At the r²SCAN (VASP) level, Mg on Ga's site at the antiphase boundary on (110) in GaSb [F-43m] (charge -1) (remark: not checked against measurements) shows a segregation energy at the site closest to the fault plane (negative = bound) of 0.466 eV and an E_seg at the most stable site near the fault, negative for binding of -0.030 eV. At the DD-PBE0 on HSE06 geometries level, the point defect F_i in indium gallium zinc oxide [P2/m, No. 10] (Ga and Zn ordered in rows, charge 0, spin 1/2, about Cs symmetry, nucleus: Ga with 5 O at 1.94 to 2.11 Å and 1 F at 2.03 Å, 4.26 Å from the atom with the most spin) (remark: the isotropic part lacks core polarization) shows a Fermi contact term for ⁶⁹Ga of -7.69 MHz and a ⁶⁹Ga anisotropic hyperfine parameter b (A∥ = a + 2b) of 0.45 MHz. At the r²SCAN-D4//ωB97X-D3(BJ) level, the gas-phase dissociative electron attachment e⁻ + Al(iBu) → Al⁻ + iBu (remark: not checked against measurements) shows a thermodynamic energy threshold E_thr at 0 K of 1.95 eV. At the ωB97M-V//ωB97X-D3(BJ) level, gaseous C5H4 (SMILES [C]1C=CC=C1) (remark: not checked against measurements) shows an adiabatic ionization potential of 8.56 eV.